First-principles data

When tetragonal FeSe in I-4m2 is calculated with r²SCAN, the maximum magnetic moment on an individual atom is 3.23 Bohr magnetons, the net magnetization is 0.00 T and the magnetic energy difference ΔE = E_other − E_FM (lowest-energy other order) is -290.9 meV per magnetic atom.
When trigonal V3Co2Ru6Zn in P-3m1 is calculated with r²SCAN (remark: the magnetic order is undecided), the maximum magnetic moment on an individual atom is 2.33 Bohr magnetons, the net magnetization is 0.00 T, the magnitude of the spin polarisation of the Fermi-level density of states is 0.00 % and the magnetic energy difference ΔE = E_other − E_FM (lowest-energy other order) is -2 meV per magnetic atom.